Substitutional germanium on the boron site (GeB) in chalcopyrite CuBSe2 (I-42d) (1 out of 8) was studied in r²SCAN, where its substitution energy equals 1.06 eV.
Within GGA-PBEsol, YBiMo2N6 (C2/c) is found to have a hole mass (harmonic mean over directions) of 0.864 m_e, a median energy of the optical transitions of 4.258 eV and an energy of mixing from YMoN3 and BiMoN3 in the C2/c structure of -7.881 meV/atom.
Substitutional tellurium on the selenium site (TeSe) (site 4 of 7) in W3TaSSe7 (Cm) (7.14% Te doping) was studied in rVV10 (remark: doubtful: the cells may differ in a second way, such as a distortion that only some of them made, so their differences needn't come from the stated change), where its density of states within about 0.4 eV of the Fermi level equals 0.285 states/eV per atom.
The (001) surface of NaHF2 (Pnnm) (6.9 Å film) was studied in GGA-PBEsol, where its ionization energy equals 8.29 eV.